Q: What does optB88-vdW//r²SCAN+rVV10 give for the reaction Ru(cymene)(chd) → Ru(chd)* + cymene* (Ru(cymene)(chd) = (1,3-cyclohexadiene)(p-cymene)ruthenium) at a full inhibitor layer of acetic acid (bound by AcOH → C2H3O2* + ½ H2; 5.6 per nm²) on clean TiN(100) (1.78 nm² cell) (remark: not checked against measurements; a surface atom is drawn up, over an unknown barrier; from a constrained structure, not a true saddle; its electronic state is in doubt; the inhibitors move aside, over an unknown barrier)?
A: The transition-state energy relative to the separated reactants is 5.31 eV, the E_a from the adsorbed state is 6.15 eV and the shift of the transition-state energy by the inhibitor, inhibited less uninhibited surface, each at its best site is 5.69 eV.

Task: estimate the transition-state theory on rev-vdW-DF2//r²SCAN+rVV10 result for the reaction N-H* + HfCl4 → N-HfCl3* + HCl on (0001) face of beta-Si3N4 with a mixed termination of 6.0 Cl and 6.0 NH per square nanometre (1.50 nm² cell, gas at 10 Pa) (remark: this method missed its lab check on sticking probabilities; a lower path may exist; with estimated vibrations).
Answer: log10 of the surface reaction rate constant relative to the adsorbed state, k in s⁻¹, T = 250 °C -22.2

Q: What does transition-state theory on rev-vdW-DF2//r²SCAN+rVV10 give for the reaction CoCp(CO)2 → Co(C5H5)(CO)* + CO* (CoCp(CO)2 = dicarbonyl(cyclopentadienyl)cobalt) at a full inhibitor layer of acetylacetone (enol) (bound by Hacac → C5H7O2* + ½ H2; 2.7 per nm²), less one molecule per cell, on bare Co(0001) (1.47 nm² cell, gas at 10 Pa) (remark: not checked against measurements; a structure isn't fully relaxed; from a constrained structure, not a true saddle; with estimated vibrations)?
A: The log10 k_r (reverse reaction, k_r in s⁻¹) at 250 °C is 11.8.

Q: What does transition-state theory on r²SCAN+rVV10 give for the reaction O-[C3H9Si]* + GaCl3 → O-GaCl2* + [C3H9Si]Cl at a full inhibitor layer of (dimethylamino)trimethylsilane (bound by SiMe3(NMe2) + H* → SiC3H9* + C2H7N; 2.5 per nm²) on non-crystalline HfO2 with 6.7 surface OH groups per square nanometer (1.19 nm² cell, gas at 10 Pa) (remark: not checked against measurements; one patch of a glass that a learned potential made; with estimated vibrations)?
A: The log10 of net reaction events per site per second at 150 °C, disregarding competing reactions is -10.4, the log10 of net reaction events per site per second at 250 °C, disregarding competing reactions is -5.9 and the log10 of net reaction events per site per second at 350 °C, disregarding competing reactions is -2.9.